the surface reaction Mo(CO)6(ads) + O(ads) → Mo(CO)5(ads) + CO2(ads) on Mo(110) bearing 9.1 preadsorbed O per nm² (1.75 nm² cell) was studied in rev-vdW-DF2 (remark: this method missed its lab check on clean surfaces' barriers; the barrier may be too high, as the path starts above the reactants' lowest state; the saddle has no imaginary mode on a rigid slab; the clean surface's cell may differ in width), where its ΔEa,app (covered − clean), with gas-phase reference states equals 2.50 eV. Within r2SCAN, interstitial H in GeSi3 (P-4m2) (an ordered alloy) (remark: may be far off, from a poor partition) is found to have a QTAIM charge of the H atom with the defect in the +1 charge state of -0.77 e and a QTAIM charge of the H atom with the defect in the -1 charge state of -0.59 e.